Simulation summary

YbSe2 (P4/nmm, No. 129) by r2SCAN → crystallographic density Dx 8.06 g cm⁻³, energy relative to competing phases 40 meV atom⁻¹, cohesive energy per atom 3.93 eV atom⁻¹, DOS(EF) 1.48 per eV per atom